Computed values

compound	system	method	remark	ΔEB(Ga 1s, initial state) with respect to the pristine-film Ga average [eV]	defect-induced initial-state shift in the Ga 1s binding energy of the same atom [eV]
amorphous Ga-Zn oxide (Ga:Zn = 5:1)	Ga atom (bonded to 4 O; 3.06 Å from the defect) at interstitial H (charge -1; as H on metal; nearest metals Ga at 1.5 Å, Ga at 2.4 Å, Ga at 2.6 Å, Ga at 3.0 Å and Ga at 3.1 Å)	DFT (r2SCAN)	not checked against measurements; a learned potential made the glass; usually not the lowest form at this charge; without the cell's charged background, about 0.2 eV higher per unit of positive charge; with the core hole its sign may differ	-0.29	-0.04